Calculated properties

Ca<sub>2</sub>NiPaO<sub>6</sub> [C2/m] / r2SCAN+U / electron mass (along b) 1.8 m_e / electron mass (at 8° from the normal to the ab plane) 48 m_e
Na2CaZn2S4 [C2/m] / r2SCAN / electron mass (along b) 0.28 m_e / electron mass (at 25° from the normal to the bc plane) 0.29 m_e / electron mass (at 15° from [10−1]) 0.34 m_e
Au<sub>3</sub>SbS<sub>3</sub> [R3c] / r2SCAN / electron mass (in the ab plane) 0.41 m_e / electron mass (along c) 0.45 m_e
Rb4Y3USe8 [R-3m] / r2SCAN+rVV10 / electron mass (in the ab plane) 0.44 m_e / electron mass (along c) 0.76 m_e